First-principles data

Formula; Symmetry; System; Theory; Remark; Result
Si(100)-(2×1) surface made up of H–Si–Si–OH dimers with all OH groups on one side of the row; -; band of the O-H stretch of OH bonded to Hf and Si (one mode per cell) at the reacting site after the step O-H* + HfCl4 → O-HfCl3* + HCl, 1.2 nm² cell; rev-vdW-DF2; "not checked against measurements; the product may have lower forms"; integrated IR absorption intensity per cell, polarised along the surface normal 22 km/mol
amorphous mixed oxide of indium, gallium and zinc in the atomic proportions 2:1:1; -; "O atom (of a hydroxyl; neighbours In at 2.20 Å (which has 5 O), In at 2.27 Å (6 O), In at 2.42 Å (6 O); H at 0.970 Å; 0.97 Å from the defect) at interstitial H (charge +1; as a hydroxyl; nearest metals In at 2.6 Å, In at 2.7 Å, In at 2.7 Å, Zn at 2.8 Å and Ga at 3.2 Å), 1 eV broadening, energy scale calibrated to ZnO's measured peak"; LAK with a full core hole on r2SCAN geometries; "such values missed their lab check; a learned potential made the glass"; "leading-edge position of the O K-edge XAS at σ_abs = 0.25 Mb 532.90 eV; E_centroid (O K-edge XAS, 528–548 eV) 539.12 eV; O K-edge XAS peak position (1st of 2 peaks) 534.4 eV; energy of the 2nd of 2 maxima in the oxygen K-edge X-ray absorption spectrum 537.9 eV"
clean (0001) surface of ruthenium; -; "reaction HfCl4 → HfCl3* + Cl* at a full inhibitor layer of iodoethane (bound by EtI → C2H4* + I* + ½ H2; 2.5 per nm²), less one molecule per cell,, 1.57 nm² cell, gas at 10 Pa"; transition-state theory on optB88-vdW//r2SCAN+rVV10; "not checked against measurements; from a constrained structure, not a true saddle; the product can fall back, so it assumes a further step that takes 1 s; with estimated vibrations"; "log₁₀ of the net reaction rate per surface site (s⁻¹) at 150 °C, side reactions ignored -1.4; log₁₀ of the net reaction rate per surface site (s⁻¹) at 250 °C, side reactions ignored -1.1; log₁₀ of the net reaction rate per surface site (s⁻¹) at 350 °C, side reactions ignored -0.8"
uncoated TiN(100) substrate; -; ordered monolayer of the phosphonic acid C2H7O3P (R-PO(OH)2 → RPO3H* + ½ H2, R = ethyl), 3.74 molecules per nm², 1 per cell; BEEF-vdW on rev-vdW-DF2 geometries; not checked against measurements; "reaction energy per molecule relative to the uncoated surface and gas-phase molecules (negative = favorable) -2.72 eV; bare-substrate work function 3.15 eV"
Si0.5Ge0.5(100)-(2×1), with one H on each dimer atom; -; etch step (*Si)2(*SiH)Ge(OH) + H2O(g) → (*Si)(*SiH)Ge(OH)2 + *SiH (H2O breaking the Ge-Si back bond), at the Ge that starts bonded to O at 1.81, Si at 2.40, Si at 2.42 and Si at 2.46 Å, whose 2.42 Å bond breaks, 1.22 nm² cell; RPBE//r2SCAN+rVV10; "r2SCAN+rVV10 missed its lab check on barriers; one random arrangement of the alloy"; "forward barrier from the adsorbed state 1.72 eV; TS energy relative to isolated reactants 1.71 eV; energy barrier for the reverse reaction 0.98 eV"
AlI₂ + H⁺ + 2e⁻ channel in the electron ionization of gas-phase AlHI₂; -; -; r2SCAN-D4//ωB97X-D3(BJ); not checked against measurements; E_th (thermochemical, 0 K) 16.81 eV
decomposition of adsorbed CH₂NH₂ to adsorbed CHNH₂ and adsorbed H on the silicon-terminated (101̄1) face of hexagonal MoSi₂; -; -; harmonic transition-state theory on optB88-vdW//rev-vdW-DF2; the same calculation in rev-vdW-DF2 missed its lab check on barriers; log10(k_rev/s⁻¹) at 300 °C, per site at unit coverages 6.9
gas-phase dissociation SnH3(OSiMe3)⁺ → SnH2(OSiMe3) + H⁺; -; -; ωB97M-V//ωB97X-D3(BJ); not checked against measurements; dissociation energy (T = 0 K) 7.74 eV
isolated neutral C–P atom pair; -; lowest electronic state found, relative to the separate atoms; scalar-relativistic PBE0; not checked against measurements; "interaction energy ΔE_int at 0.7 Å 95.93 eV; interaction energy ΔE_int at 0.8 Å 61.43 eV; interaction energy ΔE_int at 0.9 Å 36.09 eV; interaction energy ΔE_int at 1 Å 18.81 eV; interaction energy ΔE_int at 1.1 Å 7.759 eV; interaction energy ΔE_int at 1.2 Å 1.090 eV"
unmodified HfO₂(001) in the monoclinic phase; -; ordered monolayer of the carboxylic acid C5H10O2 (R-COOH → RCOO* + H*, R = butyl, H* on a surface anion); BEEF-vdW on rev-vdW-DF2 geometries; "not checked against measurements; a small difference, which magnifies errors; at one density or more, includes a rearrangement of the surface"; incremental reaction energy per added molecule (2.53 → 3.79 nm⁻², negative if exothermic) -1.0 eV
V_O near the interfaces of a HfO₂/SiO₂ bilayer on Si(001); -; 1.1 Å into the amorphous HfO2 from interface 2, the first interface of SiO2 with HfO2, at a site bonded to 3 Hf; r2SCAN; "one site in one model; a metastable level in HSE06; not converged with the cell's size; a lower structure may be missing; the same calculation in HSE06 missed its lab check"; energy of the +2/+1 charge transition level above the valence-band maximum of silicon 0.71 eV
4-layer stack of H-MoTe2 in AbA BcB AbA BcB stacking; -; sites lettered from the bottom, anions in capitals; HSE06 on r2SCAN+rVV10 geometries; not checked against measurements; "ΔV (electrostatic potential averaged over atomic sites, layer 2 − layer 1, counted from the bottom) -40.9 mV; ΔV (electrostatic potential averaged over atomic sites, layer 3 − layer 2, counted from the bottom) 48.5 mV; ΔV (electrostatic potential averaged over atomic sites, layer 4 − layer 3, counted from the bottom) -57.1 mV"
the gas-phase dissociation ZnF(acac)⁺ → ZnF + acac⁺ (rearranged); -; acac: acetylacetonato; ωB97M-V//ωB97X-D3(BJ); not checked against measurements; dissociation energy (T = 0 K) 3.54 eV
tetragonal tungsten silicide; No. 139; site-exchange disorder, long-range order parameter 0.90, where 1 is ordered and 0 random, atoms at rest, averaged over directions; LDA + Kubo-Greenwood on PBEsol geometries; "not checked against measurements; the true value may be far higher, owing to localization; the host has few or slow carriers, so it may be off severalfold; spin-orbit coupling, which is left out, would probably raise it"; ρ_0 357 μΩ-cm
isolated neutral V–Lu atom pair; -; lowest electronic state found, positive if the Lu end is positive; scalar-relativistic r2SCAN; -; "dipole moment at R = 0.7 Å -0.22 D; dipole moment at R = 0.8 Å -1.46 D; dipole moment at R = 0.9 Å -0.63 D; dipole moment at R = 1 Å -0.37 D; dipole moment at R = 1.1 Å -0.21 D; dipole moment at R = 1.2 Å -0.44 D"
CH₂C(a) → CHC(a) + H(a) on the W(110) facet; -; -; optB88-vdW//rev-vdW-DF2; the same calculation in rev-vdW-DF2 missed its lab check; reaction barrier measured from the adsorbed reactant 0.23 eV
clean (111) surface of copper; -; "reaction Ru(tmm)(CO)3 → Ru(tmm)(CO)2* + CO* (Ru(tmm)(CO)3 = tricarbonyl(trimethylenemethane)ruthenium) at a full inhibitor layer of ethanol (bound by EtOH → C2H5O* + ½ H2; 4.7 per nm²), 1.48 nm² cell, gas at 10 Pa"; transition-state theory on optB88-vdW//r2SCAN+rVV10; "not checked against measurements; the inhibitors move aside, over an unknown barrier; the product can fall back, so it assumes a further step that takes 1 s; the top may be a constrained point on the way into the layer; with estimated vibrations"; "log₁₀ of the net reaction rate per surface site (s⁻¹) at 150 °C, side reactions ignored -19.9; log₁₀ of the net reaction rate per surface site (s⁻¹) at 250 °C, side reactions ignored -18.6; log₁₀ of the net reaction rate per surface site (s⁻¹) at 350 °C, side reactions ignored -17.7"
amorphous InGaZnO4 of low density (4.75 g/cm³); -; "O atom (bonded to 1 In and 2 Ga; 3.58 Å from the defect) at interstitial H (charge +1; as a hydroxyl; nearest metals Zn at 2.4 Å, Ga at 2.5 Å, Ga at 2.6 Å, In at 2.8 Å and In at 3.0 Å)"; LAK on r2SCAN geometries; "such values missed their lab check; a learned potential made the glass; includes a lasting rearrangement of the glass"; electric quadrupole coupling constant C_Q of the O-17 nucleus -5.63 MHz
amorphous In-Ga mixed oxide with a molar In-to-Ga ratio of 3:1; -; "O atom (bonded to 4 In; 3.20 Å from the defect) at an O vacancy holding one H (charge +1; as H on metal; the missing O was bonded to 3 In and 1 Ga; nearest metals In at 2.1 Å, In at 2.4 Å, In at 2.5 Å, Ga at 3.2 Å and Ga at 3.4 Å)"; LAK on r2SCAN geometries; "such values missed their lab check; a learned potential made the glass; includes a lasting rearrangement of the glass"; electric quadrupole coupling constant C_Q of the O-17 nucleus -2.42 MHz
gallium grain-boundary diffusion along the CSL Σ5 (310)[001] symmetric tilt boundary in face-centred cubic gold; -; -; RPBE; the same calculation in r2SCAN missed its lab check; "Ga_Au–V_Au pair migration barrier along [001] 0.33 eV; Ga_Au–V_Au pair migration barrier along [13̄0] 0.33 eV; Ga interstitial(cy) migration barrier along [001] 0.29 eV; Ga interstitial(cy) migration barrier along [13̄0] 0.44 eV"
gaseous dicobalt octacarbonyl (Co2(CO)8); -; "O atom (bonded to C; O-C 1.16 Å; one of 2 alike), isolated molecule"; PBEsol ΔSCF on r2SCAN+rVV10 geometries; -; "O 1s core ionization energy (vacuum-level reference, calibrated using one measured peak) 538.86 eV; O 1s CLS relative to O coordinated to 2 H in an isolated H₂O molecule -1.04 eV"
clean Si–Co–Si-terminated CoSi₂(111); -; etch step HF(g) → F (on 1 Si) + H (on 1 Co and 1 Si) (HF breaking its H-F bond), 1.10 nm² cell; transition-state theory on RPBE//r2SCAN+rVV10; not checked against measurements; "log10(rate/s⁻¹) per free site, from the gas at 1 Torr and 25 °C -3.1; log10(rate/s⁻¹) per free site, from the gas at 1 Torr and 250 °C -0.4; log10(rate/s⁻¹) per free site, from the gas at 1 Torr and 600 °C 1.1"
amorphous In-Zn mixed oxide with a molar In-to-Zn ratio of 2:1; -; "In atom (bonded to 6 O; to 5 O without the defect; 3.88 Å from the defect) at an O vacancy (charge +2; the missing O was bonded to 3 In and 1 Zn; nearest metals In at 2.1 Å, In at 2.2 Å, Zn at 2.3 Å, In at 2.7 Å and Zn at 3.2 Å)"; LAK on r2SCAN geometries; "such values missed their lab check, which had only other elements; a learned potential made the glass; includes a lasting rearrangement of the glass; the sign means little, as η is near 1"; ¹¹⁵In quadrupolar coupling constant C_Q -121 MHz
gas-phase dissociative electron attachment e⁻ + ZnCl2(PMe3) → ZnCl(PMe3) + Cl⁻; -; -; r2SCAN-D4//ωB97X-D3(BJ); not checked against measurements; E_th (thermochemical, 0 K) 1.07 eV
Al(CH3CH(CH2)CH3)Cl2 adsorbed on Al-terminated RuAl(100); -; -; detailed balance with unit sticking on optB88-vdW//rev-vdW-DF2; the same calculation in rev-vdW-DF2 missed its lab check on binding energies; "log10 of the desorption rate constant in s⁻¹ at 200 °C -7.0; log10 of the desorption rate constant in s⁻¹ at 300 °C -2.6; log10 of the desorption rate constant in s⁻¹ at 400 °C 0.4"
β-Si₃N₄(0001) surface with 6.0 NH₂/nm² and 6.0 NH/nm²; -; "reaction N-SiH2I* + H → N-SiH2* + HI (ligand's removal by a hydrogen atom; following N-H* + SiH2I2 → N-SiH2I* + HI; the grafted Si is bonded to one NH of the surface), 1.50 nm² cell"; r2SCAN+rVV10; the saddle may be that of another motion; "TS bond length of the new H-I bond 1.62 angstrom; TS bond length of the scissile Si-I bond 4.11 angstrom"
amorphous mixed oxide of indium, gallium and zinc in the atomic proportions 1:3:6; -; "O atom (bonded to 1 Ga and 3 Zn; 3.90 Å from the defect) at interstitial H (charge +1; as a hydroxyl; nearest metals Zn at 2.5 Å, Zn at 2.5 Å, Zn at 2.5 Å, In at 2.6 Å and Zn at 3.1 Å)"; LAK on r2SCAN geometries; "such values missed their lab check; a learned potential made the glass"; electric quadrupole coupling constant C_Q of the O-17 nucleus 3.74 MHz
clean strained Ge(001)-(2×1), ε_∥ = +1.5%; -; "reaction Ge2H6(g) → GeH3* + GeH3* (dissociative adsorption; the two halves go to the two atoms of one dimer) at whichever two nearby dimer atoms give the lowest path (bare Ge and bare Ge), 2.64 nm² cell"; r2SCAN+rVV10; -; "newly formed Ge–Ge bond length in the product (shorter of two) 2.42 angstrom; maximum length of the two newly formed Ge-Ge bonds in the product state 2.42 angstrom"
dissociation of adsorbed OSiO into SiO* and O* on Si-terminated NiSi₂(111); -; -; RPBE//rev-vdW-DF2; -; reaction barrier measured from the adsorbed reactant 1.91 eV
interstitial H near the orthorhombic Hf₀.₅Zr₀.₅O₂(100)/amorphous SiO₂ interface; -; 2.7 Å into the amorphous SiO2 from interface 2, bonded to 1 O at charge +1, bonded to 1 Si + 1 Zr at charge -1; HSE06; "one site in one model; its depth differs with its charge; this method missed its lab check"; "Fermi energy, from the orthorhombic Hf₀.₅Zr₀.₅O₂ VBM, at which charge states +1 and -1 are equally stable 4.52 eV; transition level below conduction band of orthorhombic Hf0.5Zr0.5O2 (+1/-1) 1.05 eV; thermodynamic transition level ε(+1/-1) relative to the valence band maximum of amorphous SiO₂ 5.04 eV; E_CBM(a-SiO₂) − ε(+1/-1) 2.44 eV"
w-ZnO:Mg with Mg at 16.7% of cation sites; -; (0001) film at -2% biaxial strain, one quasi-random Zn40Mg8O48 cell, single domain; PBEsol; not checked against measurements; "stiffness coefficient C11 204 GPa; stiffness coefficient C12 128 GPa; stiffness coefficient C13 114 GPa; stiffness coefficient C33 245 GPa; stiffness coefficient C44 33 GPa"
Al-Nb co-doped m-HfO₂ (P21/c), 6.25 cat% Al and 6.25 cat% Nb; -; clamped to the polar phase's (001) plane at 0% biaxial strain, in its own lowest orientation, one quasi-random Hf28Al2Nb2O64 cell; LDA; not checked against measurements; "one third of the trace of the static dielectric tensor at fixed strain 18.7; static relative permittivity perpendicular to the film plane, strain held fixed, long axis along the normal and twofold axis lying in the plane 15.4; average high-frequency dielectric constant ε_∞ 5.08; lowest principal static dielectric constant at constant strain 15.2; median principal value of the static relative permittivity tensor, constant strain 20.2; largest eigenvalue of the static dielectric tensor at fixed strain 20.5"